DFT results

Crystal & Symmetry & System & Theory & Remark & Result \\
\hline
α-germanium telluride & - & Ti_Ge & r2SCAN+rVV10 & - & Bader charge on Ti for defect charge state q = +2 1.51 e; Bader charge on Ti for defect charge state q = +1 1.41 e; Bader charge on Ti for defect charge state q = 0 1.24 e \\
3C-silicon carbide & - & Tiᵢ & r2SCAN & this charge state isn't settled & Bader charge on Ti for defect charge state q = +2 1.38 e; Bader charge on Ti for defect charge state q = +1 1.32 e; Bader charge on Ti for defect charge state q = 0 1.24 e \\
zinc-blende GaP & F-43m & Ti on Ga's site & r2SCAN & - & Bader charge on Ti for defect charge state q = +1 1.64 e; Bader charge on Ti for defect charge state q = 0 1.52 e; Bader charge on Ti for defect charge state q = -1 1.35 e \\
sphalerite zinc telluride & - & Ti_Zn & r2SCAN+rVV10 & - & Bader charge on Ti for defect charge state q = +2 1.53 e; Bader charge on Ti for defect charge state q = +1 1.44 e; Bader charge on Ti for defect charge state q = 0 1.24 e; Bader charge on Ti for defect charge state q = -1 1.04 e \\
bare anatase TiO2(101) & - & top Ti atom (originally bonded to 5 O) carrying 1 OCH3 (the surface has 1 H on its O atoms), 1.55 nm² cell & r2SCAN+rVV10 & - & Bader charge of the Ti atom 2.36 e; sum of the Bader charges of the ligands -0.44 e; outward displacement of the Ti atom 0.42 Å; smallest bond length linking the titanium atom to the surface 1.97 Å; number of bonds still linking the Ti atom to the surface 5 \\
h-BN & P63/mmc & interstitial Ti & r2SCAN+rVV10 & - & Bader charge on Ti for defect charge state q = +2 1.57 e; Bader charge on Ti for defect charge state q = +1 1.18 e; Bader charge on Ti for defect charge state q = 0 1.05 e; Bader charge on Ti for defect charge state q = -1 0.94 e \\
2H-tungsten disulfide & P6₃/mmc & Ti_W & r2SCAN+rVV10 & - & Bader charge on Ti for defect charge state q = 0 1.66 e; Bader charge on Ti for defect charge state q = -1 1.64 e; Bader charge on Ti for defect charge state q = -2 1.62 e \\
freestanding 1T-ZrSe₂ monolayer with one Ti adatom & - & - & HSE06 & such sites, shapes and spins missed their lab check & Bader charge of Ti for the defect in charge state -2 1.13 e \\